Simulation summary

Crystal	Symmetry	Case	Method	Result
Ca2HgTeO6	P21	spin-unpolarized	DFT-r2SCAN	volumetric mass density 6.41 g/cm³; cohesive energy Ec 4.38 eV/atom
NaGaH4	Cmcm	-	DFT-r2SCAN	volumetric mass density 2.39 g/cm³; ΔE vs. competing phases 92 meV atom⁻¹; cohesive energy Ec 2.28 eV/atom
CsKPdH2	Pnma	-	DFT-r2SCAN	net magnetic moment μ 0.00 μB/atom
CuNiCl4	I-4	-	DFT-r2SCAN	theoretical bandgap 0.28 eV